First-principles data

Calculations on TiBr3 in P-1 with constrained RPA (on r²SCAN's bands without spin) yield a Hund's exchange JH of the frontier d bands from constrained RPA of 0.40 eV, an interionic electron-transfer cost normalised to the hopping-induced spread of the orbitals of 3.07, a cRPA U/W ratio of the frontier d bands of 4.70 and a Hubbard parameter U of the frontier d bands in the constrained random-phase approximation of 3.6 eV.